DFT results

optB86b-vdW predicts that Nb3MoSi8 (space group P2/m) (on the lattice of W3MoSi8) has a calculated band gap of 0.00 eV.